Computed values

With DFT (r2SCAN), we obtain for Ca<sub>6</sub>Zn<sub>5</sub>Sn (Immm) an electronic density of states near the Fermi level (within about 0.4 eV) of 0.520 states/eV per atom. Calculations on In substituting for Si in Mn5Si3-type Zr5Si3 (P63/mcm) (1 in 12) with DFT (r2SCAN) yield an electronic density of states near the Fermi level (within about 0.4 eV) of 0.489 states/eV per atom. Calculations on aluminum replacing boron (site 2 of 2) in beta-FeB<sub>4</sub>O<sub>7</sub> (1 of 16 replaced) with PBEsol+DMFT yield a largest paramagnetic-state d-shell local moment at long times of 3.880 μ_B and a largest equal-time local magnetic moment of any d shell of 3.895 μ_B. With optPBE-vdW, we obtain for a neutral niobium vacancy in MgNbGa<sub>2</sub> (P4/mmm) (supercell size: 32 atoms) an electronic density of states near the Fermi level (within about 0.4 eV) of 0.406 states/eV per atom.